Crystal; Space group; System; Method; Result
RaSnF6; R-3, No. 148; -; vdW-DF-cx; volume 15.4 Å³/atom
Cu3PSe4; P-43m, No. 215; (001) in-plane biaxial strain of -1%; LDA; density of states within about 0.2 eV of the Fermi level 0.362 states/eV per atom
Cd3Zn4Se7; R3m, No. 160; -; PBEsol; energy of formation -0.60 eV/atom
Mg2ZnCdTe4; Pm, No. 6; (001) in-plane biaxial strain of -2.4%; PBEsol; "lowest optical phonon at the zone centre (negative if imaginary) 26.82 cm⁻¹; mean electronic relative permittivity 6.993; long-wavelength refractive index (mean over directions) 2.644"